Calculated properties

formula & case & functional & remark & result \\
\hline
β-Ga2O3 (C2/m) with Ce on 8.33% of the Ga sites (3.2×10²¹ cm⁻³) & periodic array of neutral dopants, site beside 6 O, at the undoped r2SCAN lattice, no spin-orbit coupling & TASK on r2SCAN geometries & not checked against measurements; the band is ill-defined, so it's taken as rigid; dopant states pin the Fermi level, so the carrier count is an estimate & Fermi level above the conduction band edge 0.450 eV \\
SiGe (F-43m) with a substitutional bismuth concentration of 1.5×10²¹ cm⁻³ (6.25% of the silicon sublattice) & long-range-ordered alloy, regularly spaced neutral dopants, constrained to the pristine r2SCAN cell, no SO coupling & LAK on r2SCAN geometries & not checked against measurements; the sampled k-points may miss some valleys & Fermi level above the conduction band edge 0.322 eV \\
InGaZnO$_4$:Sb (R3m) at a doping concentration of 7.7×10²⁰ cm⁻³ (6.25% of Zn replaced) & Ga and Zn on separate crystal planes, periodically arranged neutral dopants, cell fixed to the undoped r2SCAN one, site point group m, spin-orbit interaction omitted & LAK on r2SCAN geometries & not checked against measurements & Fermi level above the conduction band edge (undoped host with as many electrons in rigid bands) 0.971 eV; density of states at the Fermi level (undoped host with as many electrons in rigid bands) 1.5e+21 per eV per cm³ \\
F-doped β-Ga$_2$O$_3$ (C2/m, 5.56% of O sites substituted, 3.2×10²¹ cm⁻³) & r2SCAN cell dimensions of the dopant-free crystal, periodic neutral dopants, site 3-fold coordinated by Ga (1 of these tetrahedral), local point group m, spin-orbit effects excluded & r2SCAN meta-GGA & not checked against measurements; another form is close in energy, and other methods may prefer it & Fermi level above the conduction band edge (undoped host with as many electrons in jellium) 1.909 eV \\
crystalline InGaZnO$_4$ (R3m) at a substitutional Ge doping level of 3.1×10²¹/cm³ (In-site fraction 25%) & crystal with separate Ga and Zn layers, neutral dopants in a periodic supercell, undoped r2SCAN lattice parameters, without SOC & TASK on r2SCAN geometries & not checked against measurements & Fermi level above the conduction band edge (undoped host with as many electrons in rigid bands) 1.899 eV; density of states at the Fermi level (undoped host with as many electrons in rigid bands) 3.3e+21 per eV per cm³ \\
InP (F-43m) with Se on 3.12% of the P sites (6.1×10²⁰ cm⁻³) & periodic array of neutral dopants, at the undoped r2SCAN+rVV10 lattice, no spin-orbit coupling & HSE06 on r2SCAN geometries & not checked against measurements; the sampled k-points may miss some valleys & Fermi level above the conduction band edge 1.012 eV \\
SnO$_2$ (P42/mnm) heavily doped with P to 1.7×10²¹ cm⁻³ (6.25% substitution of Sn) & periodically repeated neutral dopants, lattice constants fixed at the undoped r2SCAN values, no SOC & LAK on r2SCAN geometries & not checked against measurements; the Fermi level is uncertain & Fermi level above the conduction band edge 1.577 eV \\
Si-doped β-Ga$_2$O$_3$ (C2/m, 4.17% of Ga sites substituted, 1.6×10²¹ cm⁻³) & periodic neutral impurity centers of C$_{1h}$ symmetry, 4 O in the first coordination shell, pristine r2SCAN lattice vectors, non-SOC calculation & TASK on r2SCAN geometries & not checked against measurements & Fermi level above the conduction band edge (undoped host with as many electrons in rigid bands) 1.279 eV; density of states at the Fermi level (undoped host with as many electrons in rigid bands) 2.4e+21 per eV per cm³ \\
2H-MoSe$_2$:Re (P63/mmc, 12.5% Mo-site substitution, [Re] = 2.0×10²¹ cm⁻³) & bulk layered host at its undoped r2SCAN+rVV10 lattice constants, regularly spaced neutral dopants, without spin-orbit effects & LAK on r2SCAN+rVV10 geometries & not checked against measurements; the sampled k-points may miss some valleys & Fermi level above the conduction band edge (undoped host with as many electrons in jellium) 0.231 eV \\
GaAs (F-43m) with Sn replacing 3.7% of the Ga atoms (8.1×10²⁰ cm⁻³) & periodically repeated neutral dopants, lattice constants fixed at the undoped r2SCAN values, no SOC & LAK on r2SCAN geometries & not checked against measurements; the sampled k-points may miss some valleys & Fermi level above the conduction band edge 0.627 eV \\
InGaZnO4 (R3m) with Al on 25% of the Zn sites (3.1×10²¹ cm⁻³) & crystal with Ga and Zn in separate layers, periodic array of neutral dopants, at the undoped r2SCAN lattice, no spin-orbit coupling & LAK on r2SCAN geometries & not checked against measurements & Fermi level above the conduction band edge 1.926 eV \\
SnO$_2$ (P42/mnm) heavily doped with Br to 1.1×10²¹ cm⁻³ (2.08% substitution of O) & periodic array of neutral dopants, at the undoped r2SCAN lattice, site symmetry m, no spin-orbit coupling & LAK on r2SCAN geometries & not checked against measurements; another form is close in energy, and other methods may prefer it & Fermi level above the conduction band edge 1.247 eV \\